DFT results

crystal	symmetry	system	theory	remark	result	experimental value
Ca₂ZnSi	Fm3̄m	-	DFT-r2SCAN	-	formation energy from the elements -0.37 eV/atom	-
LaY₂RhPd₂Sn₃	Amm2	-	LAK	-	atomic volume 23.5 Å^3/atom	-
TiMo2Si2C5	P3m1	-	PET-OMAD-S (machine-learned potential)	-	formation energy from the elements 0.13 eV/atom	-
BaPbNCl	Pmm2	at 1.5 GPa	DFT-r2SCAN	-	distance from lead to the furthest atom in its first coordination sphere 2.312 angstrom; relative change in volume ΔV/V0 -3.848 %	-
PdPtBi₂O₈	P2/m	+1% biaxial strain in the (100) plane	vdW-DF2	-	calculated band gap 0.00 eV	-
Zr2InTe4	P2/m	-	MACE-MPA-0 (machine-learned potential)	-	atomic volume 33.9 Å^3/atom	-
Sn₃S₄Te₂	P3m1	-	HSE06+D3(BJ)	-	calculated band gap 0.00 eV	-
N-Nb2O5	C2/m	-	DFT-HSE06	-	cell parameter a 28.65 angstrom; b lattice parameter 3.785 angstrom; unit-cell parameter c 17.66 angstrom; mass density 4.507 g/cm³; average nearest-neighbor distance 1.847 angstrom; lattice angle β of the conventional cell 125.1 °	Nb2O5 (phase not stated): density = 4.55 g/cm³
Ga6PAs5	R3	-	PET-MAD-S 1.6 (machine-learned potential)	-	elastic stiffness c44 34.44 GPa; ν (Hill average) 0.238; theoretical Vickers hardness (Hv, empirical model) 6.301 GPa; longitudinal sound velocity vl (polycrystalline) 4.881 km s⁻¹; polycrystalline shear wave velocity 2.862 km s⁻¹; Debye temperature from elastic constants 335.2 K	-
CaGa2	P6/mmm	-	DFT-PBEsol	-	atomic volume 21.4 Å^3/atom	-
SrPdSb₂O₆	R3	on the lattice of SrPdBi2O6	DD-PBE0	-	calculated band gap 1.51 eV	-
HfHgGa₂	P4/mmm	-	MACE-MPA-0 (machine-learned potential)	without LO-TO splitting	maximum zone-center phonon frequency (no LO-TO splitting) 166 cm^-1	-
UBC	Cmcm	-	DFT-PBEsol	without LO-TO splitting	maximum zone-center phonon frequency (no LO-TO splitting) 960 cm^-1	-
WMo3S6Se2	Imm2	+5.4% shear strain between [001] and [100]	GFN1-xTB (tight binding)	doubtful: it relaxed to a cell whose proportions differ from the given one's by over 8%	hole conductivity effective mass (directional harmonic mean) 1.243 m_e; E_strain 9.891 meV per atom; τ 3.250 GPa	-
anatase titanium dioxide	I4₁/amd	-	optB88-vdW	-	onset of the high-absorption region (α ≥ 10/μm) 2.874 eV; reflectivity at 589 nm 25.23 %; n(589 nm) 3.018; extinction coefficient at 589 nm 0.001; n(193 nm) 2.372; extinction coefficient at 193 nm 1.269	refractive index = 2.55 (anatase, powder)
Zn₂SnSSe₂	Imm2	-	DFT-r2SCAN	-	atomic volume 20.8 Å^3/atom	-